With ωB97M-V/SMD//B3LYP-D4, we obtain for cleavage of the Zr–O bond of Zr(OH)3–OSi(OH)3, a molecular model of zirconium silicate, by HF together with H3O⁺ in water (with 3 extra waters treated explicitly, 1 mol L⁻¹ preassembled etchant, metal first coordinates the incoming group) (remark: this method missed its lab check; the metal has fewer neighbors than in many solids, so may react far more easily than its film; the metal may hold too few waters; ωB97M-V's barriers on metals are below measured ones; forms with a further bridge, which can be much lower, were left out) a Δ‡G at 25 °C (greatest increase from the reactants or any preceding local minimum) of 66.1 kJ mol⁻¹ and a decadic logarithm of the Eyring–Polanyi rate per bond in s⁻¹ at 25 °C with the pre-formed etchant complex at 1 mol dm⁻³ of 1.2.
Calculations on oxidative attack by peroxyacetic acid on the Si–H bond of SiH3-H in aqueous medium (single-step oxidation in 1 M etchant, 3 extra water molecules treated explicitly) with DLPNO-CCSD(T)/CBS//B3LYP-D4 plus ωB97M-V/SMD solvation (remark: this method missed its lab check) yield a Δ‡G at 25 °C (greatest increase from the reactants or any preceding local minimum) of 135.6 kJ mol⁻¹ and a log10 of the reaction rate per bond in 1/s from the Eyring equation at 25 °C with 1 M etchant of -11.0.
With DLPNO-CCSD(T)/CBS//B3LYP-D4 plus ωB97M-V/SMD solvation, we obtain for the aqueous oxidation of the Si-H bond of SiHF2-H by peracetic acid (3 further explicit waters, etchant at 1 mol/L, multistep oxidation) (remark: this method missed its lab check) a Δ‡G at 25 °C (greatest increase from the reactants or any preceding local minimum) of 75.3 kJ mol⁻¹ and a log10 of the reaction rate per bond in 1/s from the Eyring equation at 25 °C with 1 M etchant of -0.4.
Calculations on the oxidative attack of aqueous peroxyacetic acid on the Si–Ge bond of the Si(OSiH3)(GeH3)2-GeH3 cluster used to model SiGe below its native oxide (microsolvated by 3 additional H2O, etchant at 1 M, multistep oxidative route, not the lowest identified) with ωB97M-V/C-PCM//B3LYP-D4 (remark: this method missed its lab check; ωB97M-V's barriers for Ge and SiGe are far above those from measured etch rates) yield a Δ‡G at 25 °C (greatest increase from the reactants or any preceding local minimum) of 119.8 kJ mol⁻¹.